MP2 (Psi4, basis: jun-cc-pV(Q+d)Z) run on insertion SiHCl + H3Si–SiH2Cl → H3Si–SiHCl–SiH2Cl finished: ΔE‡ for insertion = -1.17 kJ mol⁻¹
DFT-r2SCAN run on a (10-11) grain boundary in Ru with O for its tight atom finished: energy of segregation per defect = -1.46 eV, GB energy = -1.20 J/m², excess free volume = 0.660 Å, specific resistance γR = 0.543 fΩ m²
PET-MAD (a learned potential) run on O* on the Cu(111)-supported Ir monolayer with +6% applied strain finished: adsorption energy E_ads of O at 1/4 monolayer = -3.48 eV, differential O adsorption energy from 1/4 to 1/2 ML = -2.66 eV, differential O adsorption energy from 1/2 to 1 ML = -0.85 eV, out-of-plane O vibration frequency at 1/4 monolayer = 563 1/cm
r²SCAN (CP2K, on a learned potential's structure, repeats: 2x1x1) run on single Li atom moving along the O–Si⁴⁺–O linkage around site no. 30 (θ(Si–O–Si) = 153°, 157°) at the model B Si(001)–SiO2 interface with +1.0% applied strain and a total charge of +1 finished: migration barrier = 0.3 eV